According to r²SCAN, monoclinic ordered FrCs0.5K1.5I3 (C2/m, no. 12) has a lowest ω_opt(Γ) (< 0 if imaginary) of 29.28 cm⁻¹, a mean high-frequency relative permittivity of 2.723 and an isotropically averaged refractive index n(λ → ∞) of 1.650. At the r²SCAN level, rhombohedral MgPbF6 (R-3, no. 148) shows a lowest ω_opt(Γ) (< 0 if imaginary) of 123.6 cm⁻¹, a mean high-frequency relative permittivity of 2.299, an isotropically averaged refractive index n(λ → ∞) of 1.516 and a linear birefringence (e-ray index minus o-ray index) of 0.007. At the PET-OMat-S (machine-learned potential) level, Cs2SrFeO6 (Fm-3m) (remark: not the ground state) shows a lowest ω_opt(Γ) (< 0 if imaginary) of 84.25 cm⁻¹. At the PET-OMAD-S (machine-learned potential) level, monoclinic LaYSc2Au4Al4 (C2/m, no. 12) (at the lattice parameters of LaYSc2Au4Ga4) shows a lowest ω_opt(Γ) (< 0 if imaginary) of 45.95 cm⁻¹. At the MACE-MPA-0 (machine-learned potential) level, WInAl2 (I4/mmm) shows a lowest ω_opt(Γ) (< 0 if imaginary) of 67.20 cm⁻¹. According to PBEsol, alpha-B (R-3m, no. 166) (ε_biax = -2.4% in the (0001) plane) has a lowest ω_opt(Γ) (< 0 if imaginary) of 488.7 cm⁻¹. According to r2SCAN+D3(BJ)-ATM, tetragonal Rb2LiZrOF5 (I4mm, no. 107) has a lowest ω_opt(Γ) (< 0 if imaginary) of 82.85 cm⁻¹, a mean high-frequency relative permittivity of 2.356, an isotropically averaged refractive index n(λ → ∞) of 1.535 and a linear birefringence (e-ray index minus o-ray index) of 0.050. At the PET-OMAD-S+D3(BJ) (machine-learned potential) level, Ba2GeI6 (R-3m) shows a lowest ω_opt(Γ) (< 0 if imaginary) of 17.08 cm⁻¹. At the WC level, wurtzite MgTe (P6_3mc, no. 186) (ε_biax = -1.5% in the (0001) plane) shows a lowest ω_opt(Γ) (< 0 if imaginary) of 33.79 cm⁻¹. According to PBEsol, orthorhombic ordered In0.5Al0.5P0.5Sb0.5 (Pmm2, no. 25) (at the lattice parameters of InAlAsSb) has a lowest ω_opt(Γ) (< 0 if imaginary) of 36.95 cm⁻¹. At the rVV10 level, trigonal Sr2CdCl6 (P-31m, no. 162) (at 1.5 GPa) shows a lowest ω_opt(Γ) (< 0 if imaginary) of -48.67 cm⁻¹. At the PET-OMat-S (machine-learned potential) level, tetragonal MgScPt (I4mm, no. 107) (at the lattice parameters of MgScNi) shows a lowest ω_opt(Γ) (< 0 if imaginary) of 172.2 cm⁻¹. According to HSE06, HfZr3Hg2 (P4mm) (on the lattice of HfZr3Pt2) has a lowest ω_opt(Γ) (< 0 if imaginary) of 81.94 cm⁻¹. According to SevenNet-0 (machine-learned potential), cubic Ba2CdSbO6 (Fm-3m, no. 225) has a lowest ω_opt(Γ) (< 0 if imaginary) of -91.76 cm⁻¹. At the PBEsol level, orthorhombic Ag2Si (Immm, no. 71) shows a lowest ω_opt(Γ) (< 0 if imaginary) of 82.28 cm⁻¹. According to PBEsol, Y2LuAlO (P4/mmm) has a lowest ω_opt(Γ) (< 0 if imaginary) of 118.9 cm⁻¹.